Simulation summary

With AM05, we obtain for Ta2NbVC4 [P-6m2] (1 + 1 superlattice) a DOS near E_F (about ±0.4 eV) of 0.809 states/eV per atom and a highest spin magnetic moment among all atomic sites of 0.001 μB.

Calculations on LiCdB2 [P-3m1] (4 + 4 superlattice) with DFT-PBE yield a DOS near E_F (about ±0.4 eV) of 0.181 states/eV per atom.

Calculations on B2 MgLi [Pm-3m] with DFT-PBEsol yield a DOS near E_F (about ±0.4 eV) of 0.408 states/eV per atom.

With r2SCAN+D3(BJ), we obtain for Sn4S3Se4Te [P3m1] a DOS near E_F (about ±0.4 eV) of 0.112 states/eV per atom.

Calculations on monoclinic Ta2PSbS2 [Cm, monoclinic] with revPBE (remark: doubtful: the average over energy may be far from the value at the Fermi level itself, and can even change the other way) yield a DOS near E_F (about ±0.4 eV) of 0.353 states/eV per atom.

Calculations on MgSeO [R3m] with DFT-PBEsol yield a DOS near E_F (about ±0.4 eV) of 0.714 states/eV per atom.

With DFT (r2SCAN), we obtain for hexagonal MoTiSi2 [P-6m2, hexagonal] a DOS near E_F (about ±0.4 eV) of 0.524 states/eV per atom.

Calculations on Ru4Ir2CoNi [P4/mmm] (1 + 1 superlattice) with DFT-PBE yield a DOS near E_F (about ±0.4 eV) of 1.339 states/eV per atom.

Calculations on trigonal NbTaS2Te2 [P3m1, trigonal] with rSCAN (remark: doubtful: the average over energy may be far from the value at the Fermi level itself, and can even change the other way) yield a DOS near E_F (about ±0.4 eV) of 0.706 states/eV per atom.

With PW91, we obtain for hexagonal BiCd2Cl [P-6m2, hexagonal] (remark: doubtful) a DOS near E_F (about ±0.4 eV) of 0.250 states/eV per atom.

Calculations on Nb2Mo2W2IrPt [P1] (4 + 4 superlattice) with DFT (r2SCAN) yield a DOS near E_F (about ±0.4 eV) of 0.936 states/eV per atom.

Calculations on tetragonal IrRe3 [I4/mmm, tetragonal] with DFT-PBE yield a DOS near E_F (about ±0.4 eV) of 0.771 states/eV per atom.